{"compound": "B20 MnSi", "space_group": "P213", "method": "PBEsol", "energy of formation [eV per atom]": -0.58, "expt.": "formation enthalpy -14.48 kcal/mol (298 K)"}
{"compound": "PtPdGeSi", "space_group": "Pm", "system": "+0.8% uniaxial strain along [100]", "method": "r²SCAN", "longest distance from Ge to its first shell of neighbours [Å]": 2.946, "mean transverse strain [%]": -0.278}